Simulation summary

Within PBE+U, Pt4V2Nb2O13 (space group Imm2) is found to have an enthalpy of formation of -1.65 eV/atom.

InCuP2O6 (space group C2) was studied in PBE+D3(BJ), where its enthalpy of formation equals -1.50 eV/atom.

SnSi3 (space group No. 146) was studied in PET-OMAD-S (machine-learned potential), where its enthalpy of formation equals 0.09 eV/atom.

Within DFT-LDA, CdSnSeTe (space group No. 25) is found to have an enthalpy of formation of -0.32 eV/atom.

TaNbS3Se (space group No. 156) was studied in r2SCAN+D3(BJ), where its enthalpy of formation equals -1.19 eV/atom.

MgLa2P2Te (space group No. 187) was studied in optB88-vdW, where its enthalpy of formation equals -1.10 eV/atom.

Within SCAN, InGaAlSb3 (space group Imm2) (remark: doubtful: it includes the strain energy of another functional's geometry) is found to have an enthalpy of formation of -0.17 eV/atom.

Within DFT (PBE), GaAl2N3 (space group No. 8) (Cm configuration, 44% heteroatomic pairs) (remark: doubtful: it includes the strain energy of another functional's geometry) is found to have an enthalpy of formation of -1.01 eV/atom.